DFT results

| Crystal | Space group | Case | Method | Remark | Result |
|---|---|---|---|---|---|
| the reactant complex of the gas-phase protolysis Ru(acac)2(CO)2 + CH3CH(CH3)OH → Ru(CH3CH(CH3)O)(acac)(CO)2 + Hacac | - | singlet; Hacac: acetylacetone (enol), acac: acetylacetonate | ωB97M-V//ωB97X-D3(BJ) | not checked against measurements | enthalpy minus the summed enthalpies of the isolated reactants, all at 298 K -35.0 kJ mol⁻¹ |
| rhombohedral LAO | - | vanadium-on-Al substitution, spin magnetic moments of 1 and 2 μB in charge states +1 and 0, respectively | HSE06 hybrid DFT | such values missed their lab check | 0 K emission peak width (FWHM) for capture of a CBM electron by the +1 charge state 0.54 eV; full width at half maximum of the emission band at 0 K for hole capture at charge 0 0.52 eV |
| interstitial O near the interface of SiO2 on 4H-SiC(1-100) | - | 0.1 Å into the amorphous SiO2 from interface 2, bonded to 3 Si at charge +2, bonded to 2 Si at charge -2, Fermi level at the VBM of 4H-SiC, against O2 molecules | HISS | one site in one model; includes a wider rearrangement of the stack; the defect moves or rebonds away from this site; its depth differs with its charge; not checked against measurements | formation energy of the defect with charge q = +2 -4.08 eV |
| aqueous cleavage of the Si-Si bond of SiH-Si at a corner of a ten-atom cage cut from silicon and capped with H, as on a (111) face (a cluster model of silicon) by F⁻ with NH4⁺ | - | 1 M pre-complexed etchant, +3 explicit H2O, direct reaction, no adduct formed | ωB97M-V/SMD//B3LYP-D4 | this method missed its lab check; no saddle was found, so a constrained structure stands in for it | electronic energy of the first transition state relative to the separated reactants (Si-F forms and Si-Si breaks) 54.3 kJ/mol |
| third transition state in the aqueous cleavage of the Si-N bond of Si(OSiH3)(NH2)2-NHSiH3 (a cluster model of silicon oxynitride) by HO2⁻ (keeping its O-O bond) | - | 3 further explicit waters, etchant at 1 mol/L, associative path; at this point: Si-N breaks | B3LYP-D4/C-PCM | - | Si–N distance to the leaving group 2.501 angstrom; imag. freq. (abs. value) 111 cm^-1 |
| a single W adatom on TiN(111), with a full layer of NH in the places of the next N | - | - | RPBE | the same calculation in r2SCAN+rVV10 missed its lab check on metal adatoms; the adatom is metastable, as it's lower once it enters or rearranges the surface; it has partly or wholly broken a bond of the surface; an idealized termination | adatom adsorption energy, E_ads = E(slab+atom) − E(slab) − E(atom) -5.339 eV |
| AlAs | F-43m | recoiling As atom, bonded to 4 Al, 144-atom cell at 0 K, kicked about 3° off [100], 52° from pointing at a bonded neighbour, on a line that passes 1.9 Å from the Al atom 4.3 Å ahead, one trajectory after a recoil of 13.1 eV | HSE06 on r²SCAN geometries | not checked against measurements | trajectory's peak potential energy above that of the defect-free crystal 11.25 eV |
| amorphous In-Zn oxide (In:Zn = 2:1) | - | In atom (bonded to 6 O; 2.80 Å from the defect) at interstitial H (charge -1; as a hydroxyl; nearest metals Zn at 2.4 Å, Zn at 2.6 Å, In at 2.7 Å, In at 2.8 Å and In at 2.8 Å) | r2SCAN meta-GGA | not checked against measurements; a learned potential made the glass; it may ionize in a larger cell; metals trap two of the electrons, and in HSE06 such forms are almost never as stable as charge +1; without the cell's charged background, about 0.2 eV higher per unit of positive charge; with the core hole its sign may differ | In 1s XPS binding energy shift (initial-state approximation) referenced to the mean of all In sites in the defect-free film 0.41 eV; initial-state contribution to the In 1s binding energy shift, referenced to the same atom with no defect present 0.24 eV |